DFT results

Calculations on LiAsO3 (R-3c) with DFT (PBEsol) yield a cell length a of 5.116 Å, a unit-cell parameter c of 14.57 Å, a density of 3.919 g/cm^3, an average nearest-neighbor distance of 1.755 Å, a shortest Li–X distance (X in the first shell) of 2.109 Å and a maximum distance from Li to its first-shell neighbors of 2.109 Å. Experiment gives LiAsO3 (C2/c) a density of 3.66 g/cm³ (single crystal, pycnometry).